Computed values

CCSD(T)//ωB97X-D3(BJ) run on gas-phase ligand-exchange reaction Zr(C2H5)Cl3 + Zn(C2H5)2 → Zr(C2H5)2Cl2 + Zn(C2H5)Cl (remark: not checked against measurements) finished: molar reaction enthalpy ΔrH at T = 298 K = 35.7 kJ/mol
rev-vdW-DF2//r²SCAN+rVV10 run on initially bare rutile-phase GeO2(110) with O replaced by Cl (2 Cl per O) at an areal density of 3.7 O nm⁻², reaction O(surface) + 2 HCl(g) → 2 Cl(surface) + H2O(g), lateral cell area of 1.07 nm² (remark: not checked against measurements; sensitive to the slab's thickness) finished: avg. reaction energy, zero to current coverage = -0.65 eV, incremental reaction energy, averaged from 2.8 per nm² up to this coverage = 0.23 eV
ωB97M-V/SMD//B3LYP-D4 with 12 explicit outer waters run on the aqueous equilibrium [Zr(OH)4(H2O)2] + C4H4O4 ⇌ [Zr(C4H2O4)(OH)2(H2O)2] + 2 H2O, ligand, in any protonation state: maleate (remark: not checked against measurements, and ωB97M-V/SMD's mean absolute error on binding constants is 2.5 log units) finished: decimal logarithm of the equilibrium constant K at 25 °C = 8.2, ΔrG⦵(25 °C) = -46.9 kJ/mol
HSE06 ΔSCF run on o-Hf0.5Zr0.5O2(100)/a-SiO2 heterostructure, added Cl atom (bonded to 1 Zr at 2.45 Å and 2 Hf at 2.52 to 2.84 Å; 0.6 Å into the orthorhombic Hf0.5Zr0.5O2 from the interface) at an O vacancy with added Cl (charge -1; 0.6 Å into the orthorhombic Hf0.5Zr0.5O2 from the interface) in a stack (remark: atoms' shifts narrowly missed their lab check; one small model of the interface; the alloy is an ordered stand-in) finished: core-level Cl 2p3/2 binding energy (from the valence band maximum of orthorhombic Hf0.5Zr0.5O2, calibrated to one measured line) = 195.94 eV
RPBE//rev-vdW-DF2 run on dissociation of adsorbed N2H4 into adsorbed NH2NH and H on (CH3)3CN-precovered Mo(321) (3.0 (CH3)3CN per nm²), simulation cell of 1.67 nm² in the surface plane (remark: the layer rearranges into a lower form than its reference; the layer has a lower arrangement that the search missed; the search may have missed a lower arrangement of the layer) finished: reverse activation barrier from the separately adsorbed products = 1.60 eV
HSE06 run on V_Ga + H near the interface of Al0.25Ga0.75N strained to the in-plane lattice of GaN(0001), 4.2 Å into the Al0.25Ga0.75N from interface 1, the Ga face, (0001), of GaN against Al0.25Ga0.75N (remark: one site in one model; this method missed its lab check) finished: Et − Ev (0/-1), GaN = 1.28 eV, Et − Ev (-1/-2), GaN = 1.68 eV
r2SCAN run on amorphous In-Zn mixed oxide with a molar In-to-Zn ratio of 1:1, metal with a share of the trapped electrons at interstitial H (charge -1; with two electrons trapped on metals) (remark: such values missed their lab check, which had only other elements; a learned potential made the glass; most sites may ionize in a larger cell; some sites aren't minima in HSE06; most sites include a lasting rearrangement of the glass; most sites are probably less stable than at charge +1) finished: average magnitude of C_Q = e²qQ/h for ¹¹⁵In over 38 sites where the species is In = 260 MHz, lowest absolute value of C_Q(¹¹⁵In) across 38 sites occupied by indium = 98 MHz, max abs(C_Q) for ¹¹⁵In over 38 sites where that atom is In = 425 MHz, spread (1 s.d.) in the absolute value of the nuclear quadrupole coupling constant C_Q of ¹¹⁵In among 38 sites where the atom is indium = 83 MHz, 12-site mean of the magnitude of C_Q = eQV_zz/h for In-115 bound to 3 O = 302 MHz, 19-site mean of the magnitude of C_Q = eQV_zz/h for In-115 bound to 4 O = 243 MHz
r²SCAN+rVV10//rev-vdW-DF2 run on dissociation of SiH3N(C(CH3)(NCH(CH3)2))(CH(CH3)2)* into iPr-amd* and SiH3* on the Cu(111) surface, iPr-amd: N,N'-diisopropylacetamidinate (remark: the same calculation in rev-vdW-DF2 missed its lab check; a lower, chelated state may have been missed) finished: activation energy (Ea) relative to the adsorbed reactant state = 0.49 eV
HSE06 ΔSCF on r²SCAN+rVV10 geometries run on clean p(2×2)-reconstructed Si0.5Ge0.5(100) surface with asymmetric dimers, Cl atom (bonded to Ta; Cl-Ta 2.31 Å; one of 3 alike) of intact adsorbed TaCl5, areal coverage of 0.82 per square nanometer (remark: its lab check passed, but had no case like this; one random arrangement of the alloy; partly dissociated, with a bond stretched by over 18%; less sure, as electrons probably drifted into a level that the hole pulls down) finished: Cl 2p3/2 binding energy (referenced to the vacuum level of the adsorbate-free surface, calibrated to one measured line) = 204.09 eV
harmonic transition-state theory on r²SCAN+rVV10//rev-vdW-DF2 run on the reaction SiH2Cl2* → SiHCl2* + H* on Si-terminated tetragonal WSi2(112) precovered with 14.5 Si per nm², 1.24 nm² cell (remark: the same calculation in rev-vdW-DF2 missed its lab check on clean surfaces' barriers; the surface itself rearranges; the layer rearranges into a lower form than its reference; the search may have missed a lower arrangement of the layer) finished: log10 of the reactive sticking coefficient at 300 °C = -1.8
rev-vdW-DF2 run on α-cristobalite SiO2(101) with a single-silanol density of 4.9 nm⁻², band of the bend of OH bonded to Si (mixed with the Si-O stretch of OH bonded to Si; motion of the slab's own bonds; the lower in wavenumber of 2 such; one mode per cell) at the reacting site before the step O-SiMe3* + SiCl4 → O-SiCl3* + SiMe3Cl (earlier: SiMe3(NMe2) binds at O-H and loses NMe2 as HNMe2), lateral cell size 1.6 nm² (remark: not checked against measurements) finished: infrared intensity I⊥ (per cell, field perpendicular to the surface plane) = 0.5 km/mol
r²SCAN+rVV10 run on θ-TaN(0001) capped by a complete NH layer in place of the next N plane, reaction N-H* + Ta(NtBu)(NEtMe)3 → N-Ta(NtBu)(NEtMe)2* + HNEtMe (first ligand exchange), 0.89 nm² slab cell (remark: crowded by its periodic images; its electronic state is in doubt) finished: q_Bader of the reacting H atom at the TS = 0.49 e, q_Bader of the reacting Ta atom at the TS = 2.56 e
optB88-vdW//rev-vdW-DF2 run on SiH4 adsorbed on Si-terminated MnP-type RhSi(011) (axes b < a < c) precovered with 4.4 PF3 per nm², 1.58 nm² cell (remark: the same calculation in rev-vdW-DF2 missed its lab check on clean surfaces; an adsorbed state may be short-lived; it may split as it lands) finished: E_ads (negative if bound) = -0.35 eV
binary-encounter-Bethe (BEB) theory on G0W0 levels//ωB97X-D3(BJ) run on gaseous Zr(OMe)3, name: trimethoxozirconium (remark: not checked against measurements) finished: maximum total electron-impact ionization cross section = 20.3 Å², peak position of the electron-impact ionization cross section = 78 eV
r²SCAN+rVV10 run on one Cd atom on a substrate-free 1T-HfSe2 single layer with an isolated Se vacancy in the upper atomic plane of Se (remark: not checked against measurements; assumes that the spin changes freely) finished: top-to-bottom penetration barrier (Eb) from the as-landed adsorbed state = 2.85 eV, activation energy for passing through the sheet from below, starting from the landing site = 1.76 eV
r²SCAN+rVV10 run on Si(110) surface with all other sites capped by H, band of the Si-H stretch of SiH bonded to three Si (2 modes per cell) at the reacting site after the step SnH4(g) → SnH3* + H* (at two bonded surface atoms (bare Si and bare Si)), lateral cell size 1.3 nm² (remark: the product may have lower forms) finished: average interatomic distance in the bonds that stretch = 1.494 Å, Cartesian spring constant between the bonded atoms along the internuclear axis = 15.9 eV/Å²